{"compound": "gamma-Si3N4", "space_group": "Fd-3m, no. 227", "method": "r2SCAN+D3(BJ)", "remark": "doubtful: it includes the strain energy of another functional's geometry", "energy relative to the P63/m structure [meV/atom]": 135.1}